Formula & System & Theory & Remark & Wiberg bond index of the Si–N bond to the leaving group & IAO partial charge of the central Si [e] & IAO partial charge of the leaving nitrogen atom [e] \\
\hline
the second transition state in the aqueous cleavage of the Si-N bond of SiF2-NH in the ring SiF2NH(SiH2NH) (a cluster model of silicon nitride) by HF with H3O⁺ & 3 further explicit waters, etchant at 1 mol/L, its parts already together, associative path; at this point: Si-N breaks & ωB97M-V/SMD//B3LYP-D4 & a structure keeps a stray imaginary mode & 0.17 & 2.02 & -1.00 \\
Si(NH$_{2}$)$_{2}$(OH)-NHSiH$_{3}$ cluster model of silicon nitride at the third transition state of Si–N cleavage by HF(aq) & 4 further explicit waters, etchant at 1 mol/L, associative path; at this point: 2 H transfers & ωB97M-V/SMD//B3LYP-D4 & - & 0.44 & 1.82 & -0.94 \\
Si(OH)$_{2}$F-NHSiH$_{3}$ cluster (model of silicon nitride) at the second transition state of aqueous Si-N cleavage by HF$_{2}$⁻ with NH$_{4}$⁺ & 3 further explicit waters, etchant at 1 mol/L, its parts already together, associative path; at this point: H transfer & ωB97M-V/SMD//B3LYP-D4 & - & 0.59 & 1.92 & -1.09 \\